Calculated properties

| Compound | Case | Method | Remark | Transition level above valence band of 4H-SiC (0/-1) [eV] |
|---|---|---|---|---|
| Sb replacing Si at a Si dangling bond with two C and one N back bonds near the 4H-SiC(11-20)/nitrided SiO2 interface | 0.7 Å deep in the 4H-SiC, measured from interface 1 | DFT-HSE06 | one site in one model; one charge is only metastable; this method missed its lab check | 3.88 |